| crystal | space group | system | method | remark | result |
|---|---|---|---|---|---|
| MoLi₂NaO₃F₃ | R3 | - | GGA-PBEsol | doubtful | hole mass (harmonic mean over directions) 4.213 m_e |
| Zn₆La₂Ge₃ | P6̄2m | indium-on-zinc substitution (In(Zn)) (7-fold site), 1 in 18 | BEEF-vdW | doubtful: it includes the strain energy of another functional's geometry | substitution energy 0.66 eV |
| BiNi₄Hf₄Sb₃ | Fmm2 | - | HSEsol | - | computed band gap 0.00 eV |
| Sn₅Ge₉ | Imm2 | antimony-on-tin substitution (Sb(Sn)) (site 3 of 5), 1 in 10 | r²SCAN | - | lattice constant a 4.262 Å; lattice constant b 4.265 Å; lattice constant c 42.13 Å; mean distance from the doped site to its 4 nearest neighbours 2.682 Å; change in volume per atom 0.944 % |